First-principles data

## gamma-PdCl2
r2SCAN+rVV10 results
DOS effective mass of electrons m_de: 1.16 mₑ
m*_e along the lightest axis: 0.44 mₑ
electron effective mass in the heaviest direction: 1.22 mₑ
energy of the next band above the CBM at the same k-point, relative to the CBM: 0.48 eV
density of states effective mass of holes m_dh: 1.66 mₑ
effective hole mass m_h* along the direction of smallest mass: 1.13 mₑ

## zinc blende AgI
r2SCAN meta-GGA results
DOS effective mass of electrons m_de: 0.21 mₑ
m*_e along the lightest axis: 0.22 mₑ
electron effective mass in the heaviest direction: 0.22 mₑ
energy of the next band above the CBM at the same k-point, relative to the CBM: 4.54 eV
density of states effective mass of holes m_dh: 2.22 mₑ
effective hole mass m_h* along the direction of smallest mass: 0.86 mₑ
experiment: AgI (phase not stated): electron mass 0.53 m_e (weighted average over directions)

## PdZr2S4 [Pm]
r2SCAN meta-GGA results
DOS effective mass of electrons m_de: 0.58 mₑ
m*_e along the lightest axis: 0.32 mₑ
electron effective mass in the heaviest direction: 1.37 mₑ
energy of the next band above the CBM at the same k-point, relative to the CBM: 0.36 eV
density of states effective mass of holes m_dh: 0.93 mₑ
effective hole mass m_h* along the direction of smallest mass: 0.48 mₑ

## Pb2SnGeS4 [Cm]
r2SCAN meta-GGA results
DOS effective mass of electrons m_de: 0.51 mₑ
m*_e along the lightest axis: 0.11 mₑ
electron effective mass in the heaviest direction: 1.34 mₑ
energy of the next band above the CBM at the same k-point, relative to the CBM: 2.04 eV
density of states effective mass of holes m_dh: 2.05 mₑ
effective hole mass m_h* along the direction of smallest mass: 0.52 mₑ

## InAgP2Se6 [R3, rhombohedral]
r2SCAN+rVV10 results
DOS effective mass of electrons m_de: 0.29 mₑ
m*_e along the lightest axis: 0.19 mₑ
electron effective mass in the heaviest direction: 0.77 mₑ
energy of the next band above the CBM at the same k-point, relative to the CBM: 1.15 eV
density of states effective mass of holes m_dh: 4.33 mₑ
effective hole mass m_h* along the direction of smallest mass: 0.82 mₑ

## MgZrN2 [R-3m]
r2SCAN meta-GGA results
DOS effective mass of electrons m_de: 1.01 mₑ
m*_e along the lightest axis: 0.38 mₑ
electron effective mass in the heaviest direction: 0.41 mₑ
energy of the next band above the CBM at the same k-point, relative to the CBM: 4.50 eV
density of states effective mass of holes m_dh: 2.92 mₑ
effective hole mass m_h* along the direction of smallest mass: 0.75 mₑ

## MnBaSbF [P4/nmm, tetragonal]
r2SCAN+rVV10 results
DOS effective mass of electrons m_de: 3.64 mₑ
m*_e along the lightest axis: 1.73 mₑ
electron effective mass in the heaviest direction: 3.18 mₑ
energy of the next band above the CBM at the same k-point, relative to the CBM: 0.00 eV
density of states effective mass of holes m_dh: 3.13 mₑ
effective hole mass m_h* along the direction of smallest mass: 0.42 mₑ

## TlSeH [Cmc21]
r2SCAN meta-GGA results
DOS effective mass of electrons m_de: 0.65 mₑ
m*_e along the lightest axis: 0.35 mₑ
electron effective mass in the heaviest direction: 0.49 mₑ
energy of the next band above the CBM at the same k-point, relative to the CBM: 0.43 eV
density of states effective mass of holes m_dh: 1.52 mₑ
effective hole mass m_h* along the direction of smallest mass: 0.64 mₑ